{"compound": "C7H7ClN2", "space_group": "#9", "method": "r2SCAN+rVV10", "mean Bader charge on carbon atoms [e]": 0.19, "mean Bader charge on hydrogen atoms [e]": 0.27, "mean Bader charge on nitrogen atoms [e]": -1.24, "mean Bader charge on chlorine atoms [e]": -0.74}
{"compound": "pyroxene NaGe2VO6", "method": "r2SCAN+U", "mean Bader charge on sodium atoms [e]": 0.89, "mean Bader charge on germanium atoms [e]": 2.49, "mean Bader charge on vanadium atoms [e]": 2.01, "mean Bader charge on oxygen atoms [e]": -1.31}
{"compound": "Sb3Se4", "space_group": "#12", "method": "r2SCAN+rVV10", "mean Bader charge on antimony atoms [e]": 0.85, "mean Bader charge on selenium atoms [e]": -0.64}
{"compound": "RuSeS", "space_group": "#43", "method": "DFT (r2SCAN)", "mean Bader charge on ruthenium atoms [e]": 0.56, "mean Bader charge on selenium atoms [e]": -0.18, "mean Bader charge on sulfur atoms [e]": -0.38}
{"compound": "calcium arsenide CaAs3", "space_group": "#2", "method": "DFT (r2SCAN)", "mean Bader charge on calcium atoms [e]": 1.44, "mean Bader charge on arsenic atoms [e]": -0.48}
{"compound": "lanthanum bismuth antimonide La2BiSb", "space_group": "#166", "method": "r2SCAN+rVV10", "mean Bader charge on lanthanum atoms [e]": 1.58, "mean Bader charge on bismuth atoms [e]": -1.54, "mean Bader charge on antimony atoms [e]": -1.62}
{"compound": "rubidium gold oxide Rb9Au3O2", "space_group": "#164", "method": "DFT (r2SCAN)", "mean Bader charge on rubidium atoms [e]": 0.70, "mean Bader charge on gold atoms [e]": -1.10, "mean Bader charge on oxygen atoms [e]": -1.48}
{"compound": "Ag(BF4)F", "space_group": "#15", "method": "DFT (r2SCAN)", "mean Bader charge on silver atoms [e]": 1.36, "mean Bader charge on boron atoms [e]": 2.52, "mean Bader charge on fluorine atoms [e]": -0.78}
{"compound": "calcium lead copper fluoride CaPbCu2F8", "space_group": "#82", "method": "r2SCAN+U", "mean Bader charge on calcium atoms [e]": 1.71, "mean Bader charge on lead atoms [e]": 1.65, "mean Bader charge on copper atoms [e]": 1.41, "mean Bader charge on fluorine atoms [e]": -0.77}
{"compound": "C13H14BrNO3S", "space_group": "#2", "method": "r2SCAN+rVV10", "mean Bader charge on carbon atoms [e]": -0.01, "mean Bader charge on hydrogen atoms [e]": 0.16, "mean Bader charge on oxygen atoms [e]": -1.41, "mean Bader charge on nitrogen atoms [e]": -1.20, "mean Bader charge on sulfur atoms [e]": 3.39, "mean Bader charge on bromine atoms [e]": -0.10}
{"compound": "W3Se2S4", "space_group": "#156", "method": "r2SCAN+rVV10", "mean Bader charge on tungsten atoms [e]": 1.36, "mean Bader charge on selenium atoms [e]": -0.56, "mean Bader charge on sulfur atoms [e]": -0.74}
{"compound": "C8H24Cl2S2Sb2Sn", "space_group": "#14", "method": "r2SCAN+rVV10", "mean Bader charge on tin atoms [e]": 1.76, "mean Bader charge on carbon atoms [e]": -0.45, "mean Bader charge on antimony atoms [e]": 1.74, "mean Bader charge on hydrogen atoms [e]": 0.07, "mean Bader charge on sulfur atoms [e]": -0.91, "mean Bader charge on chlorine atoms [e]": -0.74}
{"compound": "scandium indium iodide ScIn4I7", "space_group": "#12", "method": "r2SCAN+rVV10", "mean Bader charge on scandium atoms [e]": 1.79, "mean Bader charge on indium atoms [e]": 0.64, "mean Bader charge on iodine atoms [e]": -0.62}
{"compound": "potassium lithium aluminum hydride K2LiAlH6", "space_group": "#166", "method": "DFT (r2SCAN)", "mean Bader charge on potassium atoms [e]": 0.80, "mean Bader charge on lithium atoms [e]": 0.88, "mean Bader charge on aluminum atoms [e]": 2.34, "mean Bader charge on hydrogen atoms [e]": -0.80}
{"compound": "C18H15Cl3CoN2", "space_group": "P-1", "method": "r2SCAN+rVV10", "mean Bader charge on nitrogen atoms [e]": -1.35, "mean Bader charge on hydrogen atoms [e]": 0.13, "mean Bader charge on cobalt atoms [e]": 1.17, "mean Bader charge on carbon atoms [e]": 0.09, "mean Bader charge on chlorine atoms [e]": -0.69}
{"compound": "K3LaGe2O7", "space_group": "#194", "method": "DFT (r2SCAN)", "mean Bader charge on potassium atoms [e]": 0.87, "mean Bader charge on lanthanum atoms [e]": 2.20, "mean Bader charge on germanium atoms [e]": 2.45, "mean Bader charge on oxygen atoms [e]": -1.39}
{"compound": "intermetallic Sr3MgGa3", "space_group": "#63", "method": "DFT (r2SCAN)", "mean Bader charge on strontium atoms [e]": 1.28, "mean Bader charge on magnesium atoms [e]": 0.99, "mean Bader charge on gallium atoms [e]": -1.61}
{"compound": "sodium lithium magnesium selenide NaLiMgSe2", "space_group": "#156", "method": "DFT (r2SCAN)", "mean Bader charge on sodium atoms [e]": 0.86, "mean Bader charge on lithium atoms [e]": 0.88, "mean Bader charge on magnesium atoms [e]": 1.64, "mean Bader charge on selenium atoms [e]": -1.69}
{"compound": "Sc5GeSb2", "space_group": "#62", "method": "DFT (r2SCAN)", "mean Bader charge on scandium atoms [e]": 1.28, "mean Bader charge on germanium atoms [e]": -2.37, "mean Bader charge on antimony atoms [e]": -2.01}
{"compound": "AlPO4-11", "space_group": "#46", "method": "DFT (r2SCAN)", "mean Bader charge on aluminum atoms [e]": 2.61, "mean Bader charge on phosphorus atoms [e]": 3.95, "mean Bader charge on oxygen atoms [e]": -1.64}
{"compound": "Ba2Sr5Ca4", "space_group": "C2/m", "method": "DFT (r2SCAN)", "mean Bader charge on barium atoms [e]": 0.42, "mean Bader charge on strontium atoms [e]": 0.65, "mean Bader charge on calcium atoms [e]": -1.03}
{"compound": "C12H15N3O7S", "space_group": "P21", "method": "r2SCAN+rVV10", "mean Bader charge on carbon atoms [e]": 0.35, "mean Bader charge on hydrogen atoms [e]": 0.37, "mean Bader charge on oxygen atoms [e]": -1.31, "mean Bader charge on nitrogen atoms [e]": -1.33, "mean Bader charge on sulfur atoms [e]": 3.36}
{"compound": "Sn4GeTe4Se", "space_group": "R3m", "method": "r2SCAN+rVV10", "mean Bader charge on tin atoms [e]": 0.71, "mean Bader charge on germanium atoms [e]": 0.51, "mean Bader charge on tellurium atoms [e]": -0.63, "mean Bader charge on selenium atoms [e]": -0.82}
{"compound": "Hf4In2CN", "space_group": "#164", "method": "DFT (r2SCAN)", "mean Bader charge on hafnium atoms [e]": 1.55, "mean Bader charge on indium atoms [e]": -0.93, "mean Bader charge on carbon atoms [e]": -2.29, "mean Bader charge on nitrogen atoms [e]": -2.04}